Q: What does r²SCAN+rVV10 give for the etch step PF3(g) → F (on 2 Mg) + PF2 (on 2 Mg and 1 O), with the surface's Mg-O parted (PF3 breaking its P-F bond) on clean MgO(100) surface (1.41 nm² surface cell) (remark: the saddle covers only a later part of the step; the saddle may be that of another motion)?
A: The fluorine–phosphorus separation in the transition state for the bond that breaks is 3.39 Å.